Simulation summary

Calculations on an isolated sheet of Ge1 Pb3 Se8 Sn4 with PET-MAD-S 1.6 (machine-learned potential) yield a formation energy from the elements of -0.4 eV/atom.

Calculations on ordered CdS0.5Te0.5 (space group P3m1) with revPBE (remark: doubtful: the gap is so narrow that the bands may be crossed or inverted) yield a calculated energy gap of 0.1 eV.

Calculations on a neutral vacant Cu site (Va_Cu) (3-fold site) in Cu2 Mo1 S6 Sn1 (space group R3) (30-atom simulation cell, with respect to the elemental phases) with PBE yield a defect formation enthalpy ΔHf of 1.2 eV.

With PBE, we obtain for the (100) surface of RuSe2 (space group Pnnm) (9.8 Å film) an E_vac − EF of 4.8 eV.

Calculations on Cu replacing Mg (Cu_Mg) (site 1 of 2) in ordered MgSn0.5Si0.5N2 (space group I-4) (sublattice concentration 1/8) with PBEsol yield an a-axis length of 4.704 Å, a lattice constant c of 8.757 Å, an average bond length at the dopant site (4 nearest neighbors) of 2.080 Å and a relative change in mean atomic volume of -0.770 %.

With WC, we obtain for Tl replacing Hg (Tl_Hg) (next to 4 Se) in Hg2 Se5 Te1 Zn4 (space group P3m1) (x_Tl = 25%) (remark: doubtful: the moment doesn't fit the electron count, so bands are partly filled on this k-mesh) a cell spin magnetic moment of 0.723 μB and a largest atomic spin magnetic moment of 0.264 μB.

Calculations on a (100)-oriented surface of Al2 Ga1 Li3 O6 (space group C2/m) (4.3 Å thick) with revPBE yield an ionisation energy of 4.4 eV.

With PBEsol, we obtain for F replacing O (F_O) (site 2 of 2) in ordered Sr0.5Ba0.5NbO3 (space group P4/mmm) (x_F = 16.7%) a D(E) averaged from about 0.4 eV below to about 0.4 eV above EF of 0.346 states/eV per atom.

With PBE, we obtain for a (110)-oriented slab of Al2 Co1 Ir1 (roughly 8 angstroms thick) an E_vac − EF of 4.9 eV.

With PBE+D4, we obtain for a (001)-oriented surface of orthorhombic CsAgCl2 (11.6 Å thick) (remark: doubtful: it includes the strain energy of another functional's geometry) a γ_surf of 0.2 J m⁻².

Calculations on a neutral vacant Ag site (Va_Ag) in AgNO2 (silver(I) nitrite) (space group Imm2) (supercell size: 32 atoms) with rev-vdW-DF2 yield a calculated widest DOS gap near the Fermi level EF of 1.112 eV and a calculated HOMO-LUMO gap of 0.000 eV.

Calculations on Mn replacing Cr (Mn_Cr) in NaCl-type chromium(II) telluride (sublattice concentration 1/16) with PBE yield a D(E) averaged from about 0.4 eV below to about 0.4 eV above EF of 0.488 states/eV per atom, a spin polarization around the Fermi energy of 70.38 %, a cell spin magnetic moment of 64.65 μB and a largest atomic spin magnetic moment of 4.207 μB.

Calculations on Te replacing Sb (Te_Sb) in ordered Ga0.5Al0.5As0.75Sb0.25 (space group Pmm2) (sublattice concentration 1/4) with PET-OMat-S (machine-learned potential) yield a substitutional energy of -0.3 eV.

Calculations on In3 N4 Y1 (space group Cmmm) with PET-OMat-S (machine-learned potential) yield a formation energy from the elements of -0.3 eV/atom.

Calculations on Ag1 Zr3 (space group Pm-3m) with r²SCAN yield an a-axis length of 4.399 Å.

Calculations on Mo1 Nb1 W2 (space group Imm2) with PBE yield an a-axis length of 3.200 Å, a unit cell dimension b of 4.539 Å, a lattice constant c of 9.047 Å, a theoretical density of 14.06 g cm⁻³, an average distance from each atom to its closest neighbor of 2.759 Å and a shortest interatomic contact of 2.751 Å.

With PET-OMat-S (machine-learned potential), we obtain for Ni1 Si4 Ti1 (space group R-3m) a formation energy from the elements of -0.3 eV/atom.

Calculations on YNi5 (space group P6/mmm) with PBEsol yield a total magnetic moment per atom of 0.2 μB per atom.

With PET-OMat-S+D3(BJ) (machine-learned potential), we obtain for a (11-20)-oriented surface of ordered In0.5Ga0.5P0.5As0.5 (space group R3m) (4.1 Å thick) a γ_surf of 0.7 J m⁻².

Calculations on MgZnSSe (space group R3m) with PET-OMAD-S+D3(BJ) (machine-learned potential) yield an atomic volume of 22 Å³/atom.

With HSE06, we obtain for LaY3Al4O12 (space group Im-3m) a calculated energy gap of 4.5 eV.

With r²SCAN, we obtain for a (010)-oriented surface of Ge1 Si1 Ti1 (space group P2_1/c) (7.3 Å thick) an E_vac − EF of 4.0 eV.

With vdW-DF-cx, we obtain for Fe3CoPt5Ni3 (space group P2/m) a D(E) averaged from about 0.4 eV below to about 0.4 eV above EF of 0.914 states/eV per atom, a spin polarization around the Fermi energy of -44.99 % and a largest atomic spin magnetic moment of 3.124 μB.

With r²SCAN, we obtain for a (010)-oriented surface of Mo1 N2 Ti3 (space group Imm2) (6.2 Å thick) a γ_surf of 2.0 J m⁻².

Calculations on Al4B4N4AsP3 (space group P-6m2) with PBE+D3(BJ) yield a second-order elastic constant C44 of 9.00 GPa, a highest Γ-point phonon frequency of the simulation cell of 1028 cm-1, a ΔH_mix relative to AlBNAs (P-6m2) and AlBNP (P-6m2) of -3.355 meV/atom and a polycrystalline Poisson's ratio ν (Hill average) of 0.252.

With PBEsol, we obtain for a (001)-oriented surface of β-manganese monoboride (8.1 Å thick) a spin polarization around the Fermi energy of 32.48 % and a largest atomic spin magnetic moment of 2.161 μB.

Calculations on a (010)-oriented surface of Al3 Co1 Cu1 Ru1 (space group Amm2) (4.1 Å thick) with PBE yield a total magnetic moment per atom of 0.1 μB per atom.

Calculations on a (11-20)-oriented surface of As1 Hg2 I1 (space group R3m) (8.9 Å thick) with AM05 (remark: doubtful) yield a calculated energy gap of 0.0 eV.

With r²SCAN, we obtain for ordered Zn0.2Cd0.8S0.8Se0.2 (space group Cm) a formation energy from the elements of -0.8 eV/atom.

With PBE+D3(BJ), we obtain for TaSSe (space group P63mc) an a-axis length of 3.362 Å and a lattice constant c of 12.05 Å.

With r²SCAN, we obtain for a neutral H interstitial (H_i) in cubic perovskite rubidium trifluorozincate (space group Pm-3m) (supercell size: 35 atoms) a calculated widest DOS gap near the Fermi level EF of 4.466 eV and a calculated HOMO-LUMO gap of 0.000 eV.

Calculations on a (11-20)-oriented surface of Hg (quicksilver) (space group P6/mmm) (11.2 Å thick) with PBEsol yield an E_vac − EF of 4.2 eV. Experiment gives Hg (solid, R-3m) a work function of 4.49 eV (83 to 234 K, photoelectric threshold).